pristine tungsten (110) substrate, Ru atom (bonded to 7 C, and to 3 W of the surface) of intact adsorbed (2,4-dimethylpentadienyl)(ethylcyclopentadienyl)ruthenium, surface coverage 0.88 nm⁻²; r2SCAN on r2SCAN+rVV10 geometries (remark: partly dissociated, with a bond stretched by over 18%); ground-state q$_{Bader}$(Ru) 0.01 e; final-state partial charge on Ru from Bader analysis, including the charge of the core hole -0.21 e
MgO(111) (hydroxylated, bridging OH: 13.1 nm⁻²), Zn atom (bonded to 2 C, and to O of the surface) of intact adsorbed ZnEt2, surface coverage 1.09 nm⁻²; PBEsol ΔSCF on r2SCAN+rVV10 geometries (remark: its lab check passed, but had no case like this; its calibration, in a metal, may not carry over); Zn 2p3/2 BE (vs. E$_{vac}$ of the adsorbate-free surface, one-point calibration to experiment) 1024.65 eV
carbon (C) (Fd$\bar{3}$m, #227), Pt on a lattice site (PtC), μ$_{tot}$(q = 0) = 0 μB, μ$_{tot}$(q = -1) = 1 μB, q = -1 in a metastable atomic configuration; HSE06 (remark: the spin is unsure; such energies were too low in their lab check); E$_{em}$^vert (e⁻ capture, initial q = 0) 1.20 eV; vertical photoionisation energy for electron release from charge state -1 1.50 eV; vertical photoluminescence energy for hole capture at charge -1 3.79 eV; vertical optical ionization energy, hole to the valence band, initial charge state 0 4.09 eV
β-Si$_3$N$_4$(0001) with 6.0 NH$_2$/nm² and 6.0 NH/nm², band of the twist of NH2 bonded to Hf and Si (mixed with the wag of NH2 bonded to Hf and Si; the higher in wavenumber of 2 such; one mode per cell) at the reacting site before the step N-HfCl(NH2)2* + NH3 → N-Hf(NH2)3* + HCl (earlier: HfCl4 binds at N-H and loses Cl as HCl, then NH3 replaces the grafted group's Cl with NH2, releasing HCl (twice)), lateral cell size 1.5 nm²; PBEsol (remark: such values missed their lab check in r2SCAN+rVV10); harmonic vibrational wavenumber ν̃ 1048 cm-1